We ran ωB97X-D3(BJ) on gaseous SiMe(NC4H8) (name: methyl(pyrrolidino)silicon) and found that its Hirshfeld atomic charge of Si is 0.15 e, its sum of Hirshfeld atomic charges over the CH3 ligand is -0.12 e and its Hirshfeld charge on the pyrrolidino ligand is -0.03 e.

When the gas-phase dissociative ionization e⁻ + BMe(OEt) → BMe + OEt⁺ (rearranged) + 2 e⁻ is calculated with PBE0-D3(BJ)//ωB97X-D3(BJ) (remark: not checked against measurements), the thermodynamic energy threshold E_thr at 0 K is 11.18 eV.

We ran r2SCAN+rVV10 on the reaction Si-C + HF → Si-F + H-C of one molecule with one Si-C bond in H-free a-SiO_xC_y with 9 at.% C (cell composition Si42C10O64) (at one 1.97 Å bond picked for a low transition state, with the attacked Si bonded to 2 O and 2 C, and the leaving C to 4 Si at angles of 84°, 104° and 129° to the bond, at the transition state) (remark: the glass is a bond-switching model) and found that its q_Bader(attacked Si) is 3.02 e, its net atomic charge of the leaving C from Bader analysis is -2.55 e, its Bader charge of the fluorine from the molecule is -0.78 e and its QTAIM charge of the transferred H atom is 0.56 e.

When the gas-phase reaction SiCpCl3 → SiCl3 + Cp is calculated with ωB97M-V//PBE0-D3(BJ) (remark: not checked against measurements), the bond dissociation enthalpy (BDE) at 298 K is 320.4 kJ mol⁻¹, the reaction Gibbs energy, Δ_rG, at T = 298 K and p = 1 bar is 262 kJ mol⁻¹, the reaction Gibbs energy, Δ_rG, at T = 500 K and p = 1 bar is 222 kJ mol⁻¹ and the reaction Gibbs energy, Δ_rG, at T = 700 K and p = 1 bar is 182 kJ mol⁻¹.

We ran PBEsol on C at the coincidence interface of Ru(0001) with bcc Ta(110) (one solute atom per 0.76 nm², matched at 6:5 surface cells, rotated by 19.5°, Ta strained by 0.2% and -1.8%) (remark: the same calculation in r2SCAN missed its lab check; an idealized interface, with no sites tried inside the Ta; the conductor would break within itself first) and found that its change in ideal work of separation per segregant atom, Rice-Wang thermodynamic model, segregant on the Ta fracture surface (negative if embrittling) is -0.93 eV.

When the AbA CbC configuration of the heterobilayer formed by H-MoSTe (bottom-up atomic sequence Te/Mo/S) over WSe2 (sites lettered from the bottom, anions in capitals, strained to a common lattice) is calculated with LDA (remark: not checked against measurements), the energy of the valence band top measured from the vacuum level above is -6.185 eV and the CBM vs. vacuum (top surface) is -5.152 eV.

When interstitial H in alpha-Al2O3 (R-3c) (in its lowest form at each charge) is calculated with HSE06 (remark: not checked against measurements), the formation energy relative to the unstrained crystal at -1.5% hydrostatic volume strain, charge -1, Fermi energy at the valence band edge is 125 meV, the formation energy relative to the unstrained crystal at +1.5% hydrostatic volume strain, charge -1, Fermi energy at the valence band edge is -125 meV, the formation enthalpy change of the defect in charge state -1 with -2% equibiaxial strain in the (001) plane, Fermi energy at the valence-band edge is 505 meV, the formation enthalpy change of the defect in charge state -1 with +2% equibiaxial strain in the (001) plane, Fermi energy at the valence-band edge is -701 meV, the ΔE_form (-1% strain, uniaxial stress ∥ [100], q = -1, E_F at VBM, most stable orientation) is 84 meV and the ΔE_form (+1% strain, uniaxial stress ∥ [100], q = -1, E_F at VBM, most stable orientation) is -127 meV.

When the Σ33 (554)[1-10] symmetric tilt grain boundary in bcc Mo is calculated with LAK + Landauer transport (remark: the same calculation in r2SCAN missed its lab check), the RA product is 0.872 fΩ m², the average electron reflection coefficient is 50.3 % and the Landauer conductance per unit area is 0.5765 ×10¹⁵ S/m².